Computed values

lithium magnesium borate (Cm); r2SCAN; formation energy: -2.65 eV/atom
Mg₇Fe₃O₁₀ (P1̄); r²SCAN+U; volume: 9.6 Å³/atom